First-principles data

BN (Fmm2), sheet, 1 layer; DFT-LDA; cleavage energy 0.15 J m-2